a Ga dangling bond (backed by three N) with Si in place of the Ga near the interface of SiO2 on the polar faces of Al0.25Ga0.75N (0.6 Å deep in Al$_{0.25}$Ga$_{0.75}$N, measured from interface 1, its cation face (0001) adjoining SiO$_2$) was studied in r2SCAN meta-GGA (remark: one site in one model; shallow levels aren't counted; its depth differs with its charge), where its preferred charge state in the p-type limit (Fermi level at the Al$_{0.25}$Ga$_{0.75}$N VBM) equals 2 e and its favored charge state under n-type-limit conditions, E$_F$ = E$_C$ of Al$_{0.25}$Ga$_{0.75}$N equals 0.00 e.
MoI$_2$ on O-precovered Mo(110) (6.2 O/nm²) (A = 1.12 nm²) was studied in RPBE//rev-vdW-DF2 (remark: the same calculation in rev-vdW-DF2 missed its lab check on clean surfaces; the layer rearranges into a higher form than its reference, and a lower one may exist; a bond is so stretched that an adsorbate may be little more than its pieces; an adsorbed state may be short-lived), where its shift in adsorption energy vs. the clean surface (positive if weaker) equals 1.34 eV.
an isolated slab with 8 metal-atom layers built from bulk P21/c ZrO$_2$ in the (011) orientation (clean slab) was studied in HSE06 on r2SCAN+rVV10 geometries (remark: not checked against measurements; the k-mesh can miss a band edge), where its average ionization potential of the two surfaces equals 6.99 eV, its electron affinity χ (two-surface average) equals 1.70 eV and its calculated band-gap energy (counting any surface states) equals 5.28 eV.
An O–O defect pair ($\mathrm{O_{i}}$–$\mathrm{O_{i}}$) in ordered Hf$_{0.5}$Zr$_{0.5}$O$_2$ (space group Pc) (polar orthorhombic phase, Hf and Zr in alternate (001) planes, charge -1, spin 1/2, about C1 symmetry, nucleus: Hf with 8 O at 2.03 to 2.31 Å, 4.31 Å from the atom with the most spin) was studied in r2SCAN on HSE06 geometries (remark: this charge is never the stable one), where its site spin magnetisation (Voronoi-cell integration) equals 0.017 electrons.
Within ωB97M-V//r2SCAN+rVV10, the reaction N-H* + SiMe3Cl → N-SiMe3* + HCl (SiMe3Cl = chlorotrimethylsilane) on amorphous Si$_3$N$_4$ with surface densities of 4.3 NH$_2$ and 4.3 NH per nm² (supercell area of 1.16 nm²) (remark: not checked against measurements; its edge-sharing tetrahedra may be unusually reactive; one patch of a glass that a learned potential made; the adsorbed by-product has given its proton to another atom; the slab has a lower form) is found to have a ΔE, separated reactants → adsorbed products of -0.65 eV and a product desorption energy of 0.69 eV.
Within r2SCAN meta-GGA, oxygen at the coincidence-lattice interface of iridium (111) with the (0001) face of β-phase Si$_3$N$_4$ (solute at an Ir site, 0.2 Å from the interface plane, 1.60 nm² of interface per solute atom, matching 25:3 surface unit cells, rotated 30°, Si$_3$N$_4$ at 3.2% and 3.2% strain) (remark: not checked against measurements; an idealized interface, with no sites tried inside the Si3N4; the solute relaxes over 1 Å off that site) is found to have an E$_{seg}$ relative to a substitutional site in bulk Ir (negative if bound) of -3.53 eV.
wurtzite Al0.67Sc0.33N with In on 4.17% of the cation sites (stress-free, one quasi-random Al30Sc16In2N48 cell) was studied in r2SCAN+rVV10 (remark: this method missed its lab check), where its ε∞ (E ⊥ c) equals 5.05 and its high-frequency dielectric constant parallel to the c axis equals 5.31.
Within transition-state theory on optB88-vdW//r2SCAN+rVV10, tricarbonyl(trimethylenemethane)ruthenium adsorbed on a full inhibitor layer of thiophene (bound by thiophene → C4H3S* + ½ H2; 3.9 per nm²), less one molecule per cell, on bare TiN(100) (1.78 nm² cell) (remark: not checked against measurements; with estimated vibrations) is found to have an Arrhenius parameter E$_a$ of molecular desorption at 250 °C of 1.29 eV, a log10[k$_{des}$,mol (s⁻¹)] at 150 °C of 2.1, a log10[k$_{des}$,mol (s⁻¹)] at 250 °C of 5.0 and a log10[k$_{des}$,mol (s⁻¹)] at 350 °C of 7.0.
Within DFT-LDA, wurtzite GaN with B on 8.33% of the cation sites ((0001) film at +2% biaxial strain, one quasi-random Ga44B4N48 cell, single domain) (remark: not checked against measurements) is found to have an e33 piezoelectric coefficient of 0.97 C m⁻², an e31 piezoelectric coefficient of -0.24 C m⁻², an e15 piezoelectric coefficient of -0.16 C m⁻² and an e31,f of -0.48 C m⁻².
hexagonal wurtzite GaN with a cation-site Zn fraction of 8.33% and an anion-site O fraction of 8.33% (zero pressure, one Ga$_{44}$Zn$_4$N$_{44}$O$_4$ SQS, single-domain state) was studied in DFT (PBEsol) (remark: not checked against measurements), where its e33 piezoelectric coefficient equals 0.77 C m⁻², its e31 piezoelectric coefficient equals -0.43 C m⁻², its e15 piezoelectric coefficient equals -0.29 C m⁻² and its e31,f equals -0.63 C m⁻².
the gas-phase dissociation Mo(CO)5(PMe3) → Mo(CO)5 + PMe3 was studied in B2GP-PLYP-D3(BJ)//ωB97X-D3(BJ) (remark: not checked against measurements), where its dissociation energy at 0 K equals 2.26 eV.
Within HSE06 hybrid DFT, Si replacing N ($\mathrm{Si_{N}}$) in w-AlN (charge +1, spin 1, about Cs symmetry, nucleus: Al with 3 N at 1.84 to 1.87 Å and 1 Si at 2.31 Å, 2.31 Å from the atom with the most spin, mean of 2 alike) (remark: the isotropic part lacks core polarization) is found to have an a$_{iso}$(²⁷Al) of 34.0 MHz and a b(²⁷Al) = (A$_∥$ − A$_{iso}$)/2 of 8.72 MHz.
the reaction TiCpCl3(g) + 2 SiH3CH3(g) → TiSi2(s) + 7/5 CpH(g) + 14/5 H2(g) + 3 HCl(g) was studied in rev-vdW-DF2 (remark: this method missed its lab check, putting depositions too far uphill), where its electronic reaction energy ΔE$_r$ equals 4.69 eV, its reaction free energy ΔG(T = 200 °C, p$_i$ = 1 bar for each gas) equals 2.04 eV, its reaction free energy ΔG(T = 300 °C, p$_i$ = 1 bar for each gas) equals 1.57 eV and its reaction free energy ΔG(T = 400 °C, p$_i$ = 1 bar for each gas) equals 1.10 eV.
Within DD-RSH-CAM, Ni replacing Ga ($\mathrm{Ni_{Ga}}$) in ordered Ga$_{0.125}$Al$_{0.875}$N (space group Cm) (ordered alloy) (remark: this method missed its lab check) is found to have a maximum stable charge state of 1 e and a lower end of the stable charge-state range of -1 e.
Within HSE06 hybrid DFT, polar orthorhombic ZrO$_2$ (space group 29) with cation-site Sc at 18.8% and compensating O vacancies on 4.69% of the O sublattice (fully relaxed Zr$_{26}$Sc$_6$O$_{61}$ supercell, one special quasi-random structure) (remark: not checked against measurements; the polar phase is strongly distorted; a more distorted form of the stress-free polar phase is lower) is found to have an a-axis length of 5.207 Å, a b-axis lattice parameter of 5.055 Å and a c-axis lattice constant of 5.105 Å.
Within harmonic transition-state theory on RPBE//rev-vdW-DF2, the elementary step cyclo[CH$_2$CH$_2$CH$_2$CHCH$_2$CH$_2$CHCH]* → 1,5-COD* + H* over Ir(211) (cod: 1,5-cyclooctadiene) is found to have a lg(k$_{fwd}$/s⁻¹) at 200 °C of 11.0, a lg(k$_{fwd}$/s⁻¹) at 300 °C of 11.3, a lg(k$_{fwd}$/s⁻¹) at 400 °C of 11.6 and a log10 of the reverse rate coefficient in s⁻¹ per surface site at 300 °C, for unit coverages of the reacting species of 4.5.